DFT results

Q: What does r²SCAN+rVV10 give for a free-standing (001) film of 8 cation layers cut from polar orthorhombic (Pca21) ZrO2 (polar axis c, with 2 × (O replaced by 2 F) on each face per 27 Å² cell, faces named by its polarization as cut) (remark: not checked against measurements; the film left that phase as it relaxed, and what it became depends on the search)?
A: The avg. F bond length (F CN = 2, negative polar face) is 2.12 Å, the mean net atomic charge from Bader analysis for fluorine bonded to 2 cations on the face at the negative end of the polarisation is -0.75 e, the avg. O bond length (O CN = 3, negative polar face) is 2.08 Å and the mean net atomic charge from Bader analysis for oxygen bonded to 3 cations on the face at the negative end of the polarisation is -1.29 e.

Task: estimate the r²SCAN+rVV10 result for a free-standing (001) film of 6 cation layers cut from polar orthorhombic (Pca21) HfO2 (polar axis c, with 1 × (O replaced by 2 F) on each face per 26 Å² cell, faces named by its polarization as cut) (remark: not checked against measurements; the film left that phase as it relaxed, and what it became depends on the search).
Answer: avg. F bond length (F CN = 2, negative polar face) 2.11 Å, mean net atomic charge from Bader analysis for fluorine bonded to 2 cations on the face at the negative end of the polarisation -0.75 e, avg. O bond length (O CN = 2, negative polar face) 1.95 Å, mean net atomic charge from Bader analysis for oxygen bonded to 2 cations on the face at the negative end of the polarisation -1.18 e, avg. O bond length (O CN = 3, negative polar face) 2.09 Å and mean net atomic charge from Bader analysis for oxygen bonded to 3 cations on the face at the negative end of the polarisation -1.31 e

Task: estimate the r²SCAN+rVV10 result for a free-standing Hf0.5Zr0.5O2 slab (parent phase: polar orthorhombic Pca21, orientation: (100), cation layers: 6) (polar axis along c, alternating Hf and Zr planes, 1 HF adsorbed per 26 Å² surface cell on each side) (remark: not checked against measurements).
Answer: avg. F bond length (F CN = 2, negative polar face) 2.11 Å, mean net atomic charge from Bader analysis for fluorine bonded to 2 cations on the face at the negative end of the polarisation -0.75 e, avg. O bond length (O CN = 2, negative polar face) 1.99 Å, mean net atomic charge from Bader analysis for oxygen bonded to 2 cations on the face at the negative end of the polarisation -1.22 e, avg. O bond length (O CN = 3, negative polar face) 2.13 Å and mean net atomic charge from Bader analysis for oxygen bonded to 3 cations on the face at the negative end of the polarisation -1.34 e